Simulation summary

Q: What does transition-state theory on r2SCAN+rVV10 give for the reaction O-H* + Mo(PhEt)2 → O-Mo(PhEt)(PhEt·H)* (Mo(PhEt)2 = bis(ethylbenzene)molybdenum) at a full inhibitor layer of (dimethylamino)trimethylsilane (bound by SiMe3(NMe2) + H* → SiC3H9* + C2H7N; 2.8 per nm²), less one molecule per cell, on a-SiO2 with a surface OH coverage of 4.1 per nm² (1.45 nm² supercell, gas pressure 10 Pa) (remark: not checked against measurements; a spectator ligand has slipped on or left its metal; from a constrained structure, not a true saddle; one patch of a glass that a learned potential made; the slab has a lower form; with estimated vibrations)?
A: The log10 of the site-normalized net reaction rate in s⁻¹ at 150 °C, with competing channels neglected is -22.3, the log10 of the site-normalized net reaction rate in s⁻¹ at 250 °C, with competing channels neglected is -18.4 and the log10 of the site-normalized net reaction rate in s⁻¹ at 350 °C, with competing channels neglected is -16.1.